Calculated properties

Q: What does HSE06 hybrid DFT give for the point defect $\mathrm{C_{N}}$ in c-boron nitride (charge 0, spin 1/2, about C3v symmetry, nucleus: B with 4 N at 1.56 to 1.58 Å, 4.03 Å from the atom with the most spin, mean of 3 alike) (remark: in a test radical the isotropic part was over 25% off the all-electron value)?
A: The boron-11 hyperfine tensor eigenvalue closest to zero is 1.78 MHz, the intermediate-magnitude principal value of A(¹¹B) is 2.01 MHz, the ¹¹B principal hyperfine component A$_{zz}$ (largest in magnitude) is 7.28 MHz and the part of the ¹¹B hyperfine constant a$_{iso}$ due to core-electron spin polarization is -1.46 MHz.

Q: What does r2SCAN meta-GGA give for the point defect $\mathrm{Ru_{Al}}$ in α-aluminum oxide (overall spin moment 1 μB when the defect charge is 0, 0 μB when it is -1) (remark: from an extrapolated curve; such barriers missed their lab check, and real ones can be far lower)?
A: The classical activation energy for hole capture at charge -1, from the CC diagram is 1.63 eV.

Q: What does r2SCAN+rVV10 give for NH3 adsorbed on a full inhibitor layer of bis(dimethylamino)dimethylsilane (bound by SiMe2(NMe2)2 + H* → SiC4H12N* + C2H7N; 0.7 per nm²) on methylated amorphous SiO2 (a model of SiOCH), with 2.8 Si-CH3 and 1.4 OH per nm² (1.45 nm² cell) (remark: this method missed its lab check on layers' densities and losses; one patch of a glass that a learned potential made; the slab may have a lower form)?
A: The energy change on adsorption of the intact molecule (negative if bound) is -0.37 eV.

Task: estimate the r2SCAN meta-GGA result for the $\mathrm{Ga_{Si}}$-$\mathrm{V_{Si}}$ associate in zinc-blende Si$_{0.5}$Ge$_{0.5}$ [F-43m] (ordered alloy, total magnetic moment 1 μB for q = 0 and 0 μB for q = -1) (remark: the same atoms are lower as another defect; the spin is unsure; may be a broken-symmetry spin state; such barriers missed their lab check, and real ones can be far lower).
Answer: Marcus barrier height for hole trapping at the defect with charge -1 0.12 eV

Task: estimate the optB88-vdW//r2SCAN+rVV10 result for the reaction Et2S → C4H9S* + H* (by C-H scission; Et2S = diethyl sulfide) on bare Ru(0001) surface (cell footprint 1.01 nm²) (remark: r2SCAN+rVV10 missed its lab check on barriers).
Answer: transition-state energy relative to the adsorbed state 0.63 eV and apparent barrier (transition state vs. separated reactants) -1.43 eV

Task: estimate the r2SCAN+rVV10 with HSE06 band edges result for the point defect $\mathrm{B_{S}}$ in ordered GeSe$_{0.75}$S$_{0.25}$ [P-1] (ordered alloy).
Answer: (+1/-1) level relative to the valence band maximum 0.26 eV, (+1/-1) level's depth below the conduction band minimum 1.20 eV, (-1/-2) level relative to the valence band maximum 0.70 eV, (-1/-2) level's depth below the conduction band minimum 0.75 eV, (-2/-3) level relative to the valence band maximum 0.96 eV and (-2/-3) level's depth below the conduction band minimum 0.49 eV

Q: What does TASK on r2SCAN+rVV10 geometries give for tetragonal (P4mm) PbTiO$_3$(001) sandwiched between SrO-terminated SrRuO$_3$(001) electrodes under short-circuit conditions (17 cation planes thick, ending in TiO2, cubic perovskite SrRuO3 strained to fit the film, abrupt single-domain model, with Zr in place of all the outermost cations at its top interface, at the top electrode) (remark: the same calculation in r2SCAN+rVV10 missed its lab check; sensitive to spin; a band edge is near the Fermi level in r2SCAN+rVV10, so carriers may spill into the film; carriers spilled into the film in r2SCAN+rVV10, so barriers and fields reflect a pinned band edge, not the interface; includes any change in the interface's bonding)?
A: The electron barrier change ΔΦ$_n$ upon polarization switching (away from the electrode minus toward it) is 0.80 eV.

Task: estimate the r2SCAN with HSE06 band edges result for the point defect $\mathrm{Sn_{Si}}$ in sinoite (disilicon dinitride oxide) (dopant-favourable growth limit, (Δμ_Sn, Δμ_Si) = (0, -1.69) eV with respect to the elements) (remark: not converged with the cell's size; not checked against measurements).
Answer: formation energy at the VBM for charge state 0 2.96 eV, formation energy at the VBM for charge state -1 7.99 eV, formation energy at the VBM for charge state -2 12.45 eV and formation energy (E$_F$ = E$_g$/2) 2.96 eV

Task: estimate the DD-RSH-CAM result for the point defect $\mathrm{Si_{Se}}$ in cristobalite-like germanium diselenide [I-42d].
Answer: (+2/0) level relative to the valence band maximum 0.80 eV, (+2/0) level's depth below the conduction band minimum 2.07 eV, (0/-2) level relative to the valence band maximum 1.79 eV and (0/-2) level's depth below the conduction band minimum 1.08 eV

Q: What does RPBE give for interstitial Sc in ScAl [Pm-3m] (having pushed one Al off its site) (remark: may depend on the cell's size; it's magnetic in only some functionals)?
A: The local magnetic moment of the Sc defect atom, positive when parallel to the cell's total moment is 0.00 Bohr magnetons.

Q: What does r2SCAN with a full core hole give for an O atom (of a hydroxyl; neighbours Ga at 1.87 Å (which has 4 O), In at 2.26 Å (6 O); H at 0.983 Å; 0.98 Å from the defect) at interstitial H (charge +1; as a hydroxyl; nearest metals Ga at 2.4 Å, Ga at 2.6 Å, In at 2.7 Å, In at 2.8 Å and Ga at 2.9 Å) in amorphous InGaZnO4 (cooled at 270 K/ps) (remark: such values missed their lab check; a learned potential made the glass)?
A: The ΔE$_{onset}$ (O K-edge XAS, relative to the same atom without the defect) is 2.11 eV and the ΔE$_{centroid}$ (O K-edge XAS, relative to the same atom without the defect) is 1.02 eV.

Q: What does HSE06 on r2SCAN geometries give for Fe on Si's site at the perfect screw dislocation in Si [Fd-3m] (Burgers vector 1/2⟨110⟩, line along ⟨110⟩, core structure: glide set, reconstructed with a double period, one defect per 15.4 Å of line) (remark: the same calculation in r2SCAN missed its lab check)?
A: The binding energy to the dislocation (positive = attractive) for a mid-gap Fermi level, charge state 0 at the core and -1 in the bulk is 1.29 eV, the E$_b$ to the dislocation (q = 0, E$_b$ > 0 attractive) is 1.47 eV and the E$_b$ to the dislocation (q = -1, E$_b$ > 0 attractive) is 1.07 eV.

Task: estimate the B3LYP-D4/C-PCM result for the first transition state in the aqueous oxidation of the Si-H bond of Si(SiH3)3-H (a cluster model of silicon) by ClO⁻ (3 further explicit waters, etchant at 1 mol/L, multistep oxidation; at this point: Si-O forms).
Answer: Si–H distance to the leaving group 1.533 Å, modulus of the imaginary frequency ω$_i$ 69 1/cm, forming Si–O bond distance 2.397 Å and ∠(incoming group···central atom–leaving group) 176 degrees

Task: estimate the r2SCAN meta-GGA result for near-interfacial V_O in an amorphous HfO$_2$/InGaZn$_4$O$_7$ bilayer, both layers amorphous (z = 0.9 Å into a-InGaZn$_4$O$_7$ (z = 0 at interface 2), bonding neighbors: 1 Hf, 1 In, 2 Zn) (remark: one site in one model; the glass itself may hold the carrier; a nearby site is lower; a lower state of another sort isn't counted; not converged with the cell's size; a lower structure may be missing; the same calculation in HSE06 missed its lab check).
Answer: E$_t$ − E$_v$ (+2/+1), a-InGaZn$_4$O$_7$ 0.57 eV

Q: What does r2SCAN meta-GGA give for A15 triniobium aluminide [Pm-3n] (remark: not checked against measurements; the lattice has imaginary phonons at 295 K in one or more functionals)?
A: The area fraction of open FS sheets is 37 %, the closed electron pocket share of the Fermi surface area is 54 % and the closed hole pocket share of the Fermi surface area is 8 %.

Q: What does DFT (PBEsol) give for La-doped wurtzite Ga$_{0.75}$Sc$_{0.25}$N with La on 12.5% of cation sites (σ = 0, single SQS configuration, Ga$_{30}$Sc$_{12}$La$_6$N$_{48}$) (remark: not checked against measurements)?
A: The electromechanical coupling factor kt² is 11.3 %.